DFT results

Calculations on LiBi3O8 [C2/m, monoclinic] with SCAN (remark: doubtful: it includes the strain energy of another functional's geometry) yield a ΔEf of -0.78 eV atom⁻¹.

With PET-OMAD-S (machine-learned potential), we obtain for RbBeSb [P6_3/mmc, hexagonal] a ΔEf of -0.21 eV atom⁻¹.

With DFT (LDA), we obtain for InGaCl6 [C2] a ΔEf of -1.31 eV atom⁻¹.

With DFT (r2SCAN), we obtain for GeC2As4 [Pn-3m] a ΔEf of 1.63 eV atom⁻¹.

With DFT (LDA), we obtain for ScPd2Cd [Fm-3m, cubic] a ΔEf of -0.78 eV atom⁻¹.

Calculations on Sc3Zr3MnSb2 [P-62m, hexagonal] with DFT (PBEsol) yield a ΔEf of -0.55 eV atom⁻¹.

Calculations on C4H10N4O2 [P2_1/c, monoclinic] with r2SCAN+D3(BJ)-ATM yield a ΔEf of -0.25 eV atom⁻¹.

With DFT (LDA), we obtain for LaRuCoSi2 [I-4m2, tetragonal] a ΔEf of -0.84 eV atom⁻¹.